Task: estimate the rev-vdW-DF2 result for MoO2I2* on H-precovered Mo(110), 10.7 H nm⁻² (1.12 nm² surface supercell) (remark: it may split as it lands).
Answer: nearest-neighbor distance from adsorbate Mo to surface Mo 2.39 Å, minimum bond length from adsorbed-species iodine to surface molybdenum 2.88 Å, minimum bond length from adsorbed-species oxygen to surface molybdenum 2.06 Å, max. Mo-I bond length (adsorbate) 2.93 Å and max. Mo-O bond length (adsorbate) 2.16 Å

Q: What does rev-vdW-DF2 give for Mo(HN(CH3)2)(N(CH3)2)3(NH2) adsorbed on Mo/N-terminated β-Mo2N(001)?
A: The nearest-neighbor distance from adsorbate Mo to surface Mo is 2.76 Å, the minimum bond length from adsorbed-species nitrogen to surface molybdenum is 2.14 Å, the max. Mo-N bond length (adsorbate) is 2.42 Å and the max. C-N bond length (adsorbate) is 1.48 Å.